Compound; Space group; Case; Theory; Result
triclinic NaCa2Si3O8(OH); P-1, no. 2; O(i); r2SCAN with HSE06 band edges; "E_ZPL (electron capture, initial charge -1) 3.67 eV; relaxation energy for electron capture in charge state -1 2.46 eV; average phonon energy for electron capture in charge state -1 89 meV; Huang–Rhys factor (lower bound) for electron capture in the -1 charge state 27.6; classical electron capture barrier for charge state -1 0.15 eV; luminescence band maximum for radiative capture of an electron by the defect with charge -1 1.21 eV"
tetragonal CrCo2GaC; P4/mmm, no. 123; -; r2SCAN with spin–orbit coupling; "orbital magnetic moment of chromium with spins along c 0.003 μ_B; orbital magnetic moment of cobalt with spins along c 0.026 μ_B; orbital moment of Cr for a-axis magnetisation 0.016 μ_B"